Calculated properties

| crystal | system | functional | remark | (+1/0) charge transition level above the VBM of 4H-SiC [eV] | E_CBM − ε(+1/0) in 4H-SiC [eV] | Et − Ev (+1/0), a-SiO2 [eV] | energy from the +1/0 transition level up to the amorphous SiO2 CBM [eV] |
|---|---|---|---|---|---|---|---|
| interstitial C near the interface of SiO2 on 4H-SiC(1-100) | 5.1 Å into the amorphous SiO2 from interface 2, bonded to 1 O + 1 Si at charge +2, bonded to 1 O + 2 Si at charge -2 | DFT-HSE06 | one site in one model; a metastable level; includes a wider rearrangement of the stack; this method missed its lab check | 1.09 | 2.05 | 3.45 | 4.02 |